Computed values

We ran DFT-HSE06 on MoIr$_{5}$ in Cmmm (at a pressure of 12 GPa) and found that its calculated band gap E$_{g}$ is 0.00 eV.
When HfNbCN in I4$_{1}$md is calculated with DFT-r2SCAN, the calculated band gap E$_{g}$ is 0.00 eV.